First-principles data

Formula  Symmetry  System  Theory  Result
Fe₂InB₂  Cmmm, orthorhombic  -  PBEsol+SOC  average DOS within approximately ±0.4 eV of the Fermi level 0.479 states/eV per atom; largest local magnetic moment (spin contribution) 1.148 μ_B; largest orbital moment magnitude on any atom 0.020 μ_B
Pd₆CuAu₂Zn₃  Cmmm, orthorhombic  -  HSEsol  average DOS within approximately ±0.4 eV of the Fermi level 0.191 states/eV per atom
Nb₂MoAl₉  Fmmm, orthorhombic  -  BEEF-vdW  average DOS within approximately ±0.4 eV of the Fermi level 0.343 states/eV per atom; maximum phonon frequency at Γ (simulation cell) 387.7 cm-1
Ba8SbAs3  Amm2  -  GAM  average DOS within approximately ±0.4 eV of the Fermi level 0.631 states/eV per atom
A15 Nb₃Pt  -  -  TASK  average DOS within approximately ±0.4 eV of the Fermi level 1.003 states/eV per atom
Ba2Y2Li3Ag  I4mm  -  r2SCAN+SOC  average DOS within approximately ±0.4 eV of the Fermi level 0.994 states/eV per atom; mixing energy relative to BaYAg₂ and BaYLi₂ in the P4/mmm structure -10.17 meV per atom
C₃Si₄Ge₇  R3m, rhombohedral  -  LDA  average DOS within approximately ±0.4 eV of the Fermi level 0.098 states/eV per atom
V2MoTi  Immm  -  HSE03  average DOS within approximately ±0.4 eV of the Fermi level 1.391 states/eV per atom
cobalt disilicide  I4/mcm, tetragonal  in the unit cell of CoGe₂  HSE12  average DOS within approximately ±0.4 eV of the Fermi level 0.236 states/eV per atom; maximum phonon frequency at Γ (simulation cell) 347.7 cm-1
TaNi₂Si₂  Fmmm, orthorhombic  -  HSE06  average DOS within approximately ±0.4 eV of the Fermi level 0.288 states/eV per atom; maximum phonon frequency at Γ (simulation cell) 557.6 cm-1
NbSnSe₂  P-6m2, hexagonal  -  r2SCAN  average DOS within approximately ±0.4 eV of the Fermi level 0.423 states/eV per atom; maximum phonon frequency at Γ (simulation cell) 321.9 cm-1
K2TiH5  P4/mmm  on the lattice of K2CrH5  mBEEF  average DOS within approximately ±0.4 eV of the Fermi level 0.364 states/eV per atom